First-principles data

1. NbHfSr$_{2}$O$_{6}$ (space group P4/mmm, #123): PBE near-Fermi-level density of states (DOS, window half-width ≈ 0.2 eV) 0.232 states/eV per atom